According to PBEsol, Na substituting for Zn in ZnSnSb2 (space group I-42d) (1 in 8) has a ΔE_sub of 0.77 eV.
At the OFR2 level, a Nb-on-W substitution in WZnF6 (space group R-3) (sublattice concentration 1/4) (remark: doubtful: it includes the strain energy of another functional's geometry) shows a ΔE_sub of -3.91 eV.